{"formula": "Li2CN2", "sg": "I4/mmm, tetragonal", "case": "mobile electrons", "xc": "HSE06 with spin–orbit coupling", "Seebeck coefficient at 600 K (doping 1e+18 per cm³) [μV/K]": -571, "Seebeck coefficient at 600 K (doping 1e+19 per cm³) [μV/K]": -374, "Seebeck coefficient at 600 K (doping 1e+20 per cm³) [μV/K]": -189, "Seebeck coefficient at 600 K (doping 1e+21 per cm³) [μV/K]": -65}
{"formula": "In2Se3", "sg": "Cc", "case": "electrons", "xc": "HSE06 with spin–orbit coupling", "Seebeck coefficient at 600 K (doping 1e+18 per cm³) [μV/K]": -348, "Seebeck coefficient at 600 K (doping 1e+19 per cm³) [μV/K]": -166, "Seebeck coefficient at 600 K (doping 1e+20 per cm³) [μV/K]": -53}
{"formula": "magnesium mercury cadmium telluride (MgHg2CdTe4)", "sg": "I-42m, tetragonal", "case": "mobile electrons", "xc": "r²SCAN with spin–orbit coupling", "remark": "The undoped crystal's own electrons and holes change the coefficient by 10 μV/K or more up to 10¹⁸ per cm³ at 900 K, and the second set's often at heavier doping and lower temperature too. Those values hang on the gap, and on giving electrons and holes the same relaxation time. r2SCAN usually makes a gap too narrow. HSE06 gives these bands a gap of 0.85 eV", "Seebeck coefficient at 600 K (doping 1e+18 per cm³) [μV/K]": -252, "Seebeck coefficient at 600 K (doping 1e+19 per cm³) [μV/K]": -104}
{"formula": "thallium cadmium chloride (TlCdCl3)", "sg": "Pnma, orthorhombic", "case": "holes", "xc": "HSE06 with spin–orbit coupling", "Seebeck coefficient at 600 K (doping 1e+18 per cm³) [μV/K]": 651, "Seebeck coefficient at 600 K (doping 1e+19 per cm³) [μV/K]": 453, "Seebeck coefficient at 600 K (doping 1e+20 per cm³) [μV/K]": 255, "Seebeck coefficient at 600 K (doping 1e+21 per cm³) [μV/K]": 71}
{"formula": "CdAg2GeS4", "sg": "Pna21, orthorhombic", "case": "mobile electrons", "xc": "r²SCAN with spin–orbit coupling", "Seebeck coefficient at 600 K (doping 1e+18 per cm³) [μV/K]": -363, "Seebeck coefficient at 600 K (doping 1e+19 per cm³) [μV/K]": -179, "Seebeck coefficient at 600 K (doping 1e+20 per cm³) [μV/K]": -59}
{"formula": "Hg2GeSe4", "sg": "I-4", "case": "electrons", "xc": "HSE06 with spin–orbit coupling", "Seebeck coefficient at 600 K (doping 1e+18 per cm³) [μV/K]": -312, "Seebeck coefficient at 600 K (doping 1e+19 per cm³) [μV/K]": -138, "Seebeck coefficient at 600 K (doping 1e+20 per cm³) [μV/K]": -45}
{"formula": "ZrHfGe2O8", "sg": "I-4m2, tetragonal", "case": "mobile electrons", "xc": "HSE06 with spin–orbit coupling", "Seebeck coefficient at 600 K (doping 1e+18 per cm³) [μV/K]": -508, "Seebeck coefficient at 600 K (doping 1e+19 per cm³) [μV/K]": -312, "Seebeck coefficient at 600 K (doping 1e+20 per cm³) [μV/K]": -139, "Seebeck coefficient at 600 K (doping 1e+21 per cm³) [μV/K]": -72}
{"formula": "HoSF", "sg": "P4/nmm, tetragonal", "case": "mobile electrons", "xc": "DFT-HSE06", "Seebeck coefficient at 600 K (doping 1e+18 per cm³) [μV/K]": -467, "Seebeck coefficient at 600 K (doping 1e+19 per cm³) [μV/K]": -272, "Seebeck coefficient at 600 K (doping 1e+20 per cm³) [μV/K]": -105}
{"formula": "barium indium oxide (BaIn2O4)", "sg": "P21/c, monoclinic", "case": "mobile electrons", "xc": "DFT-HSE06", "Seebeck coefficient at 600 K (doping 1e+18 per cm³) [μV/K]": -423, "Seebeck coefficient at 600 K (doping 1e+19 per cm³) [μV/K]": -231, "Seebeck coefficient at 600 K (doping 1e+20 per cm³) [μV/K]": -80}
{"formula": "Bi2YO4Cl", "sg": "P4/mmm, tetragonal", "case": "holes", "xc": "r²SCAN with spin–orbit coupling", "Seebeck coefficient at 600 K (doping 1e+18 per cm³) [μV/K]": 687, "Seebeck coefficient at 600 K (doping 1e+19 per cm³) [μV/K]": 489, "Seebeck coefficient at 600 K (doping 1e+20 per cm³) [μV/K]": 296, "Seebeck coefficient at 600 K (doping 1e+21 per cm³) [μV/K]": 138}
{"formula": "AgNbO3", "sg": "Cmcm", "case": "holes", "xc": "r²SCAN with spin–orbit coupling", "remark": "The undoped crystal's own electrons and holes change the coefficient by 10 μV/K or more up to 10¹⁸ per cm³ at 900 K, and the second set's often at heavier doping and lower temperature too. Those values hang on the gap, and on giving electrons and holes the same relaxation time. r2SCAN usually makes a gap too narrow. HSE06 gives these bands a gap of 2.36 eV", "Seebeck coefficient at 600 K (doping 1e+18 per cm³) [μV/K]": 798, "Seebeck coefficient at 600 K (doping 1e+19 per cm³) [μV/K]": 600, "Seebeck coefficient at 600 K (doping 1e+20 per cm³) [μV/K]": 405, "Seebeck coefficient at 600 K (doping 1e+21 per cm³) [μV/K]": 229}
{"formula": "silver rhodium fluoride (AgRhF4)", "sg": "P21/c, monoclinic", "case": "mobile electrons", "xc": "r²SCAN with spin–orbit coupling", "remark": "The undoped crystal's own electrons and holes change the coefficient by 10 μV/K or more up to 10¹⁸ per cm³ at 600 K and up to 10¹⁹ at 900 K, and the second set's often at heavier doping and lower temperature too. Those values hang on the gap, and on giving electrons and holes the same relaxation time. r2SCAN usually makes a gap too narrow. HSE06 gives these bands a gap of 2.27 eV", "Seebeck coefficient at 600 K (doping 1e+18 per cm³) [μV/K]": -704, "Seebeck coefficient at 600 K (doping 1e+19 per cm³) [μV/K]": -566, "Seebeck coefficient at 600 K (doping 1e+20 per cm³) [μV/K]": -369, "Seebeck coefficient at 600 K (doping 1e+21 per cm³) [μV/K]": -176}
{"formula": "Sr2InGaS5", "sg": "Cmc21", "case": "holes", "xc": "HSE06 with spin–orbit coupling", "Seebeck coefficient at 600 K (doping 1e+18 per cm³) [μV/K]": 719, "Seebeck coefficient at 600 K (doping 1e+19 per cm³) [μV/K]": 521, "Seebeck coefficient at 600 K (doping 1e+20 per cm³) [μV/K]": 328, "Seebeck coefficient at 600 K (doping 1e+21 per cm³) [μV/K]": 159}
{"formula": "enargite-type Cu3PS4", "case": "holes", "xc": "r²SCAN with spin–orbit coupling", "remark": "The undoped crystal's own electrons and holes change the coefficient by 10 μV/K or more up to 10¹⁸ per cm³ at 900 K, and the second set's often at heavier doping and lower temperature too. Those values hang on the gap, and on giving electrons and holes the same relaxation time. r2SCAN usually makes a gap too narrow. HSE06 gives these bands a gap of 2.24 eV", "Seebeck coefficient at 600 K (doping 1e+18 per cm³) [μV/K]": 689, "Seebeck coefficient at 600 K (doping 1e+19 per cm³) [μV/K]": 492, "Seebeck coefficient at 600 K (doping 1e+20 per cm³) [μV/K]": 299, "Seebeck coefficient at 600 K (doping 1e+21 per cm³) [μV/K]": 137}
{"formula": "B6P", "sg": "R-3m", "case": "electrons", "xc": "HSE06 with spin–orbit coupling", "Seebeck coefficient at 600 K (doping 1e+18 per cm³) [μV/K]": -576, "Seebeck coefficient at 600 K (doping 1e+19 per cm³) [μV/K]": -379, "Seebeck coefficient at 600 K (doping 1e+20 per cm³) [μV/K]": -191, "Seebeck coefficient at 600 K (doping 1e+21 per cm³) [μV/K]": -64}
{"formula": "lanthanum aluminum hydride (LaAlH6)", "sg": "R-3m, rhombohedral", "case": "mobile electrons", "xc": "HSE06 with spin–orbit coupling", "Seebeck coefficient at 600 K (doping 1e+18 per cm³) [μV/K]": -592, "Seebeck coefficient at 600 K (doping 1e+19 per cm³) [μV/K]": -398, "Seebeck coefficient at 600 K (doping 1e+20 per cm³) [μV/K]": -226, "Seebeck coefficient at 600 K (doping 1e+21 per cm³) [μV/K]": -98}
{"formula": "Mg(ClO3)2·2H2O", "sg": "P21/c, monoclinic", "case": "holes", "xc": "HSE06 with spin–orbit coupling", "Seebeck coefficient at 600 K (doping 1e+18 per cm³) [μV/K]": 796, "Seebeck coefficient at 600 K (doping 1e+19 per cm³) [μV/K]": 597, "Seebeck coefficient at 600 K (doping 1e+20 per cm³) [μV/K]": 401, "Seebeck coefficient at 600 K (doping 1e+21 per cm³) [μV/K]": 214}
{"formula": "huntite-type YGa3B4O12", "case": "mobile electrons", "xc": "HSE06 with spin–orbit coupling", "Seebeck coefficient at 600 K (doping 1e+18 per cm³) [μV/K]": -566, "Seebeck coefficient at 600 K (doping 1e+19 per cm³) [μV/K]": -371, "Seebeck coefficient at 600 K (doping 1e+20 per cm³) [μV/K]": -204, "Seebeck coefficient at 600 K (doping 1e+21 per cm³) [μV/K]": -84}
{"formula": "BaP8", "sg": "P-1", "case": "electrons", "xc": "r²SCAN with spin–orbit coupling", "remark": "The undoped crystal's own electrons and holes change the coefficient by 10 μV/K or more up to 10¹⁸ per cm³ at 900 K, and the second set's often at heavier doping and lower temperature too. Those values hang on the gap, and on giving electrons and holes the same relaxation time. r2SCAN usually makes a gap too narrow. HSE06 gives these bands a gap of 1.44 eV", "Seebeck coefficient at 600 K (doping 1e+18 per cm³) [μV/K]": -625, "Seebeck coefficient at 600 K (doping 1e+19 per cm³) [μV/K]": -427, "Seebeck coefficient at 600 K (doping 1e+20 per cm³) [μV/K]": -237, "Seebeck coefficient at 600 K (doping 1e+21 per cm³) [μV/K]": -81}
{"formula": "ZnGeAsP", "sg": "I212121", "case": "electrons", "xc": "HSE06 with spin–orbit coupling", "Seebeck coefficient at 600 K (doping 1e+18 per cm³) [μV/K]": -615, "Seebeck coefficient at 600 K (doping 1e+19 per cm³) [μV/K]": -418, "Seebeck coefficient at 600 K (doping 1e+20 per cm³) [μV/K]": -234, "Seebeck coefficient at 600 K (doping 1e+21 per cm³) [μV/K]": -94}
{"formula": "gallium telluride (Ga2Te3)", "sg": "Imm2, orthorhombic", "case": "mobile electrons", "xc": "HSE06 with spin–orbit coupling", "Seebeck coefficient at 600 K (doping 1e+18 per cm³) [μV/K]": -588, "Seebeck coefficient at 600 K (doping 1e+19 per cm³) [μV/K]": -392, "Seebeck coefficient at 600 K (doping 1e+20 per cm³) [μV/K]": -208, "Seebeck coefficient at 600 K (doping 1e+21 per cm³) [μV/K]": -84}
{"formula": "Ba3GeS5", "sg": "Pnma, orthorhombic", "case": "mobile electrons", "xc": "HSE06 with spin–orbit coupling", "Seebeck coefficient at 600 K (doping 1e+18 per cm³) [μV/K]": -632, "Seebeck coefficient at 600 K (doping 1e+19 per cm³) [μV/K]": -434, "Seebeck coefficient at 600 K (doping 1e+20 per cm³) [μV/K]": -241, "Seebeck coefficient at 600 K (doping 1e+21 per cm³) [μV/K]": -74}
{"formula": "barium tin oxide (Ba4Sn2O)", "sg": "P21/m, monoclinic", "case": "mobile electrons", "xc": "r²SCAN with spin–orbit coupling", "remark": "The undoped crystal's own electrons and holes change the coefficient by 10 μV/K or more up to 10²⁰ per cm³ at 300 K, up to 10²⁰ at 600 K and up to 10²¹ at 900 K, and the second set's often at heavier doping and lower temperature too. Those values hang on the overlap, and on giving electrons and holes the same relaxation time. r2SCAN can close a real gap. HSE06 gives these bands no gap", "Seebeck coefficient at 600 K (doping 1e+18 per cm³) [μV/K]": -21, "Seebeck coefficient at 600 K (doping 1e+19 per cm³) [μV/K]": -24, "Seebeck coefficient at 600 K (doping 1e+20 per cm³) [μV/K]": -55, "Seebeck coefficient at 600 K (doping 1e+21 per cm³) [μV/K]": -73}
{"formula": "lanthanum zirconium sulfide (La2ZrS5)", "sg": "Pnma, orthorhombic", "case": "mobile electrons", "xc": "r²SCAN with spin–orbit coupling", "Seebeck coefficient at 600 K (doping 1e+18 per cm³) [μV/K]": -564, "Seebeck coefficient at 600 K (doping 1e+19 per cm³) [μV/K]": -368, "Seebeck coefficient at 600 K (doping 1e+20 per cm³) [μV/K]": -182, "Seebeck coefficient at 600 K (doping 1e+21 per cm³) [μV/K]": -56}
{"formula": "ordered Ga0.8Al0.2Sb", "sg": "R3m, rhombohedral", "case": "mobile electrons", "xc": "HSE06 with spin–orbit coupling", "Seebeck coefficient at 600 K (doping 1e+18 per cm³) [μV/K]": -408, "Seebeck coefficient at 600 K (doping 1e+19 per cm³) [μV/K]": -265, "Seebeck coefficient at 600 K (doping 1e+20 per cm³) [μV/K]": -141}
{"formula": "AgBF4", "sg": "Pnma, orthorhombic", "case": "holes", "xc": "r²SCAN with spin–orbit coupling", "remark": "The holes are so heavy that they may hop rather than move in bands, which the calculation assumes", "Seebeck coefficient at 600 K (doping 1e+18 per cm³) [μV/K]": 882, "Seebeck coefficient at 600 K (doping 1e+19 per cm³) [μV/K]": 683, "Seebeck coefficient at 600 K (doping 1e+20 per cm³) [μV/K]": 485, "Seebeck coefficient at 600 K (doping 1e+21 per cm³) [μV/K]": 286}
{"formula": "Sr3Li4Ge2N6", "sg": "C2/m, monoclinic", "case": "holes", "xc": "HSE06 with spin–orbit coupling", "Seebeck coefficient at 600 K (doping 1e+18 per cm³) [μV/K]": 680, "Seebeck coefficient at 600 K (doping 1e+19 per cm³) [μV/K]": 481, "Seebeck coefficient at 600 K (doping 1e+20 per cm³) [μV/K]": 285, "Seebeck coefficient at 600 K (doping 1e+21 per cm³) [μV/K]": 113}
{"formula": "magnesium zirconium nitride (Mg4ZrN4)", "sg": "P-1, triclinic", "case": "holes", "xc": "r²SCAN with spin–orbit coupling", "Seebeck coefficient at 600 K (doping 1e+18 per cm³) [μV/K]": 752, "Seebeck coefficient at 600 K (doping 1e+19 per cm³) [μV/K]": 553, "Seebeck coefficient at 600 K (doping 1e+20 per cm³) [μV/K]": 356, "Seebeck coefficient at 600 K (doping 1e+21 per cm³) [μV/K]": 163}
{"formula": "beta-AlF3", "case": "mobile electrons", "xc": "r²SCAN with spin–orbit coupling", "Seebeck coefficient at 600 K (doping 1e+18 per cm³) [μV/K]": -514, "Seebeck coefficient at 600 K (doping 1e+19 per cm³) [μV/K]": -318, "Seebeck coefficient at 600 K (doping 1e+20 per cm³) [μV/K]": -139}
{"formula": "AgScCr2O8·2H2O", "sg": "P-1, triclinic", "case": "holes", "xc": "r²SCAN with spin–orbit coupling", "remark": "The undoped crystal's own electrons and holes change the coefficient by 10 μV/K or more up to 10¹⁸ per cm³ at 900 K, and the second set's often at heavier doping and lower temperature too. Those values hang on the gap, and on giving electrons and holes the same relaxation time. r2SCAN usually makes a gap too narrow. HSE06 gives these bands a gap of 2.81 eV; The holes are so heavy that they may hop rather than move in bands, which the calculation assumes", "Seebeck coefficient at 600 K (doping 1e+18 per cm³) [μV/K]": 760, "Seebeck coefficient at 600 K (doping 1e+19 per cm³) [μV/K]": 562, "Seebeck coefficient at 600 K (doping 1e+20 per cm³) [μV/K]": 363, "Seebeck coefficient at 600 K (doping 1e+21 per cm³) [μV/K]": 161}
{"formula": "Zn2GeSiP4", "sg": "I-4", "case": "holes", "xc": "r²SCAN with spin–orbit coupling", "Seebeck coefficient at 600 K (doping 1e+18 per cm³) [μV/K]": 632, "Seebeck coefficient at 600 K (doping 1e+19 per cm³) [μV/K]": 435, "Seebeck coefficient at 600 K (doping 1e+20 per cm³) [μV/K]": 247, "Seebeck coefficient at 600 K (doping 1e+21 per cm³) [μV/K]": 93}
{"formula": "Cs3As5O9", "sg": "P31m, trigonal", "case": "holes", "xc": "r²SCAN with spin–orbit coupling", "Seebeck coefficient at 600 K (doping 1e+18 per cm³) [μV/K]": 765, "Seebeck coefficient at 600 K (doping 1e+19 per cm³) [μV/K]": 566, "Seebeck coefficient at 600 K (doping 1e+20 per cm³) [μV/K]": 368, "Seebeck coefficient at 600 K (doping 1e+21 per cm³) [μV/K]": 166}